- bare (100) face of TiN, surface Ti atom (bonded to 5 N, and to Si of the adsorbate; level with the adsorbate-free surface's top heavy atom) beside the adsorbed product of the step SiH4 → SiH3* + H*, surface coverage 0.86 nm⁻²: r2SCAN+rVV10 (remark: the program warned about the relaxation's electronic state; the product may have lower forms) length of the shortest titanium–nitrogen bond 2.11 angstrom, longest Ti–N bond 2.15 angstrom, Ti–Si(ads) bond length 2.63 angstrom